Computed values

compound & space group & system & functional & remark & result \\
\hline
cubic nickel disilicide & Fm-3m & vacant silicon site & LAK + defect scattering theory & not checked against measurements; the real crystal may never be dilute in its defects & residual resistivity increase per at.% of defects, dilute limit 15.6 μΩ cm per at.% \\
orthorhombic zirconium monosilicide & Cmcm & nitrogen interstitial defect & r2SCAN + defect scattering theory & not checked against measurements; another form has nearly the same energy & orientationally averaged specific residual resistivity (dilute limit) 47.6 μΩ cm per at.%; Δρ_0,a/c in the dilute limit 62.9 μΩ cm per at.%; Δρ_0,b/c in the dilute limit 47.8 μΩ cm per at.%; out-of-plane (c-axis) residual resistivity per at.%, dilute limit 32.1 μΩ cm per at.% \\